Within DFT-r2SCAN, KNa3F4 [Cmmm] is found to have a CBM effective mass of 0.57 m₀.
K2FeF6 [C2/m] was studied in r2SCAN+U shifted to the HSE06 gap, where its calculated absorption onset energy minus bandgap equals 0.07 eV, its photon energy at which the direct absorption coefficient reaches 10 μm⁻¹ equals 2.33 eV, its α at 589 nm (direct transitions only) equals 0.00 per μm and its ideal PCE at 0.5 μm absorber thickness (direct transitions only) equals 10.6 %.
Within DFT-r2SCAN, Fe2CoInN [P4/mmm] is found to have a real dielectric function ε1(633 nm) of 5.6 and an imaginary permittivity ε″ at 633 nm of 16.
Within r2SCAN shifted to the HSE06 gap, SrCuAlSe3 [P2_1/m] is found to have a refractive index nb at 589 nm of 2.67, a n(589 nm) at 35° from c of 2.70 and a refractive index n at 50° from [100] (λ = 589 nm) of 2.94.
Within DFT-r2SCAN, RbGaSiO4 [P31c] is found to have a minimum silicon–oxygen bond distance d_min of 1.62 angstrom, a minimum gallium–oxygen bond distance d_min of 1.82 angstrom and a minimum rubidium–oxygen bond distance d_min of 3.02 angstrom.
Ba2LuS3Br [P4/nmm] was studied in DFT-HSE06, where its calculated band gap equals 3.31 eV.
Within r2SCAN+rVV10 shifted to the HSE06 gap, skutterudite Sn3Ir2Te3 [R-3] is found to have a calculated absorption onset energy minus bandgap of 0.12 eV, a photon energy at which the direct absorption coefficient reaches 10 μm⁻¹ of 2.13 eV, an α at 589 nm (direct transitions only) of 9.1 per μm and an ideal PCE at 0.5 μm absorber thickness (direct transitions only) of 29.0 %.
SrLaAsO [Pmc2_1] was studied in DFT-HSE06, where its calculated smallest direct band-gap energy Eg,dir equals 0.87 eV and its calculated band gap in the presence of spin-orbit coupling equals 0.86 eV.
Within r2SCAN+rVV10, RbCoNpSe3 [P2_1/m] is found to have a volume of 29.0 Å3/atom.
Within r2SCAN+U shifted to the HSE06 gap, Ni3TiSb2(PO4)6 [R3] is found to have a refractive index for 589 nm light polarised normal to the c axis of 1.88 and a refractive index nc at 589 nm of 1.98.
AcIrSbO [P4/nmm] was studied in DFT-r2SCAN, where its Sb 5s orbital occupancy per atom equals 1.5, its centroid of the occupied Sb 5s PDOS (EF = 0) equals -10.64 eV, its Sb 5p orbital occupancy per atom equals 3.3, its centroid of the occupied Sb 5p PDOS (EF = 0) equals -4.29 eV, its O 2p orbital occupancy per atom equals 4.6 and its centroid of the occupied O 2p PDOS (EF = 0) equals -4.32 eV.
Within DFT-r2SCAN, YSc2Au [Immm] is found to have an Y 4d projected DOS at the Fermi level (states/eV per Y atom) of 0.79, a Sc 3d projected DOS at the Fermi level (states/eV per Sc atom) of 0.92 and an Au 5d projected DOS at the Fermi level (states/eV per Au atom) of 0.081.
Within r2SCAN+rVV10, NaTcBr5 [C2/c] is found to have a volume of 28.5 Å3/atom.
La6SiSe3S2 [C2/m] was studied in r2SCAN+rVV10, where its ε2^inter(3 eV) equals 4.5 and its ε2^inter(5 eV) equals 7.0.
MgInVO4 [C2/m] was studied in DFT-HSE06, where its calculated smallest direct band-gap energy Eg,dir equals 3.03 eV.
Sc3AuN [C2/c] was studied in DFT-r2SCAN, where its volume equals 16.8 Å3/atom.
C8H16Cl2CuHg2N8 [P-1] was studied in r2SCAN+rVV10, where its bulk modulus K equals 14 GPa.
Within r2SCAN+rVV10, La12Co5S [C2/m] is found to have a minimum lanthanum–cobalt bond distance d_min of 2.48 angstrom and a minimum lanthanum–sulfur bond distance d_min of 2.85 angstrom.
RaAmO3 [R-3c] was studied in DFT-r2SCAN, where its calculated band gap equals 0.73 eV.
Within r2SCAN+rVV10, BaZr2Se4 [Cmcm] is found to have an average interband ε₂ between 800 and 2500 nm of 7.7.
Within DFT-r2SCAN, HfNbZn [Amm2] is found to have an elastic shear modulus of 27.4 GPa, a Young modulus of 77.0 GPa, a Poisson's coefficient ν of 0.40, a mass density of 10.4 g/cc, a modulus of hydrostatic compression of 130 GPa and a universal elastic anisotropy index of 32.
Cs2TiI5Br [I4mm] was studied in r2SCAN+rVV10, where its absolute value of the nuclear quadrupole coupling constant of titanium equals 6.91 MHz, its highest Ti NQR frequency equals 1.48 MHz, its principal EFG component Vzz at the Br site equals 15.9 ×10²¹ V/m², its ηQ(Br) equals 0.00, its absolute value of the nuclear quadrupole coupling constant of bromine equals 119 MHz and its highest Br NQR frequency equals 59.3 MHz.
Within r2SCAN+rVV10, Rb3NpPu3S8 [R-3m] is found to have a Pu 5f orbital occupancy per atom of 5.3, an occupied Pu 5f band centre relative to the VBM of -0.70 eV, a S 3p orbital occupancy per atom of 4.7 and an occupied S 3p band centre relative to the VBM of -2.83 eV.
TaW3B4 [Pmm2] was studied in DFT-r2SCAN, where its real dielectric function ε1(633 nm) equals -6.3 and its imaginary permittivity ε″ at 633 nm equals 16.